{"compound": "amorphous form of InGaZnO4", "system": "Ga atom (neighbours O at 1.83, 1.85, 1.86 and 1.87 Å; nearest metal Zn at 2.88 Å; 3.97 Å from the defect) at interstitial H (charge +1; as a hydroxyl; nearest metals In at 2.6 Å, Ga at 2.7 Å, Zn at 2.7 Å, Zn at 2.8 Å and Ga at 3.0 Å)", "method": "r²SCAN", "remark": "not checked against measurements; a learned potential made the glass; without the cell's charged background, about 0.2 eV higher per unit of positive charge; with the core hole its sign may differ", "initial-state contribution to the Ga 1s binding energy shift from the average over Ga atoms in the defect-free film [eV]": -0.21, "initial-state contribution to the Ga 1s binding energy shift, referenced to the same atom with no defect present [eV]": 0.23}